Calculated properties

BiRuLa2O6 (space group R3)
functional: HSE03
net moment: 0.10 μB/atom